Simulation summary

* LiPbO(OH) (space group Pmn2₁): r2SCAN formation energy per atom -1.47 eV/atom
* ScTiN2 (space group R-3m): r2SCAN formation energy per atom -2.06 eV/atom
* TlHS (space group Pnma): vdW-DF-cx formation energy per atom -0.23 eV/atom
* Sr3Cu2O4Br2 (space group I4/mmm): rev-vdW-DF2 formation energy per atom -2.01 eV/atom
* AgBiTi₂O₆ (space group Cm): r2SCAN formation energy per atom -2.32 eV/atom
* Nb₄CoP (space group P4/mcc): r2SCAN formation energy per atom -0.45 eV/atom
* Na₂TiGeO₅ (space group Ima2): r2SCAN formation energy per atom -2.41 eV/atom
* Mo₂O₆·H₂O (space group Cc): r2SCAN formation energy per atom -1.75 eV/atom
* PbO (space group C2/c): r2SCAN+rVV10 formation energy per atom -1.25 eV/atom; vs observed: PbO (phase not stated): formation enthalpy = -217.32 kJ/mol, or -1.1262 eV/atom (298.15 K)
* KBaP (space group P-62m): r2SCAN+rVV10 formation energy per atom -0.85 eV/atom
* BiAlWO₆ (space group P312): HSE06 formation energy per atom -2.14 eV/atom
* Cs₄ZnP₂ (space group R-3m): r2SCAN+rVV10 formation energy per atom -0.53 eV/atom